With r2SCAN+rVV10, we obtain for a freestanding (101)-oriented tetragonal ZrO2 (P42/nmc) thin film with a thickness of 6 cation layers (indexed on a 3.6 × 3.6 × 5.2 Å cell, with 2 H2O taken up on each face, doped with 1 Al for Zr and 1 interstitial H per 45 Å² cell, dopants in the middle layers) (remark: not checked against measurements; the doped film is only metastable) a mean effective coordination number of Al of 4.7, a mean bond length of Al of 1.868 Å, a mean Bader charge of Al of 2.50 e, a shortest distance from Al to H of 2.15 Å and a mean change in the bond vectors far from the dopants of 0.12 Å.